[scalar-relativistic r2SCAN] isolated system of one neutral fluorine atom and one neutral antimony atom, lowest electronic state found, classical scattering by the repulsive part of the potential, Sb striking F at rest, by laboratory energy (remark: not checked against measurements): nuclear stopping cross section (at 741 eV) = 561 eV Å², nuclear stopping cross section (at 2223 eV) = 1020 eV Å², nuclear stopping cross section (at 7409 eV) = 1660 eV Å², nuclear stopping cross section (at 22227 eV) = 2310 eV Å²
[scalar-relativistic r2SCAN] an isolated pair of neutral Xe and Bi atoms, lowest electronic state found, classical scattering by the repulsive part of the potential, Bi striking Xe at rest, by laboratory energy (remark: not checked against measurements): nuclear stopping cross section (at 259 eV) = 818 eV Å², nuclear stopping cross section (at 778 eV) = 1550 eV Å², nuclear stopping cross section (at 2592 eV) = 2970 eV Å², nuclear stopping cross section (at 7775 eV) = 4920 eV Å²
[scalar-relativistic r2SCAN] isolated system of one neutral oxygen atom and one neutral magnesium atom, lowest electronic state found, classical scattering by the repulsive part of the potential, Mg striking O at rest, by laboratory energy (remark: not checked against measurements): nuclear stopping cross section (at 252 eV) = 224 eV Å², nuclear stopping cross section (at 756 eV) = 335 eV Å², nuclear stopping cross section (at 2519 eV) = 484 eV Å², nuclear stopping cross section (at 7557 eV) = 551 eV Å²
[scalar-relativistic r2SCAN] an isolated pair of neutral Si and Os atoms, lowest electronic state found, classical scattering by the repulsive part of the potential, Si striking Os at rest, by laboratory energy (remark: not checked against measurements): nuclear stopping cross section (at 115 eV) = 99.6 eV Å², nuclear stopping cross section (at 344 eV) = 187 eV Å², nuclear stopping cross section (at 1148 eV) = 328 eV Å², nuclear stopping cross section (at 3443 eV) = 501 eV Å²
[scalar-relativistic r2SCAN] isolated system of one neutral zinc atom and one neutral lanthanum atom, lowest electronic state found, classical scattering by the repulsive part of the potential, Zn striking La at rest, by laboratory energy (remark: not checked against measurements): nuclear stopping cross section (at 147 eV) = 294 eV Å², nuclear stopping cross section (at 441 eV) = 550 eV Å², nuclear stopping cross section (at 1471 eV) = 1040 eV Å², nuclear stopping cross section (at 4412 eV) = 1660 eV Å²
[scalar-relativistic r2SCAN] an isolated pair of neutral C and Tc atoms, lowest electronic state found, classical scattering by the repulsive part of the potential, Tc striking C at rest, by laboratory energy (remark: not checked against measurements): nuclear stopping cross section (at 915 eV) = 418 eV Å², nuclear stopping cross section (at 2745 eV) = 766 eV Å², nuclear stopping cross section (at 9151 eV) = 1210 eV Å², nuclear stopping cross section (at 27454 eV) = 1600 eV Å²
[scalar-relativistic r2SCAN] isolated system of one neutral selenium atom and one neutral thallium atom, lowest electronic state found, classical scattering by the repulsive part of the potential, Se striking Tl at rest, by laboratory energy (remark: not checked against measurements): nuclear stopping cross section (at 139 eV) = 281 eV Å², nuclear stopping cross section (at 416 eV) = 550 eV Å², nuclear stopping cross section (at 1386 eV) = 1050 eV Å², nuclear stopping cross section (at 4159 eV) = 1730 eV Å²
[scalar-relativistic r2SCAN] an isolated pair of neutral Ga and Pt atoms, lowest electronic state found, classical scattering by the repulsive part of the potential, Ga striking Pt at rest, by laboratory energy (remark: not checked against measurements): nuclear stopping cross section (at 136 eV) = 241 eV Å², nuclear stopping cross section (at 407 eV) = 473 eV Å², nuclear stopping cross section (at 1357 eV) = 893 eV Å², nuclear stopping cross section (at 4072 eV) = 1510 eV Å²
[scalar-relativistic r2SCAN] isolated system of one neutral rubidium atom and one neutral bismuth atom, lowest electronic state found, classical scattering by the repulsive part of the potential, Bi striking Rb at rest, by laboratory energy (remark: not checked against measurements): nuclear stopping cross section (at 345 eV) = 836 eV Å², nuclear stopping cross section (at 1034 eV) = 1560 eV Å², nuclear stopping cross section (at 3445 eV) = 2910 eV Å², nuclear stopping cross section (at 10335 eV) = 4740 eV Å²
[scalar-relativistic r2SCAN] isolated system of one neutral cadmium atom and one neutral mercury atom, lowest electronic state found, classical scattering by the repulsive part of the potential, Hg striking Cd at rest, by laboratory energy (remark: not checked against measurements): nuclear stopping cross section (at 278 eV) = 751 eV Å², nuclear stopping cross section (at 835 eV) = 1460 eV Å², nuclear stopping cross section (at 2784 eV) = 2790 eV Å², nuclear stopping cross section (at 8353 eV) = 4710 eV Å²
[scalar-relativistic r2SCAN] isolated system of one neutral cadmium atom and one neutral tellurium atom, lowest electronic state found, classical scattering by the repulsive part of the potential, Cd striking Te at rest, by laboratory energy (remark: not checked against measurements): nuclear stopping cross section (at 188 eV) = 508 eV Å², nuclear stopping cross section (at 564 eV) = 1010 eV Å², nuclear stopping cross section (at 1881 eV) = 1910 eV Å², nuclear stopping cross section (at 5643 eV) = 3110 eV Å²
[scalar-relativistic r2SCAN] isolated system of one neutral sodium atom and one neutral tin atom, lowest electronic state found, classical scattering by the repulsive part of the potential, Na striking Sn at rest, by laboratory energy (remark: not checked against measurements): nuclear stopping cross section (at 119 eV) = 117 eV Å², nuclear stopping cross section (at 358 eV) = 212 eV Å², nuclear stopping cross section (at 1194 eV) = 344 eV Å², nuclear stopping cross section (at 3581 eV) = 489 eV Å²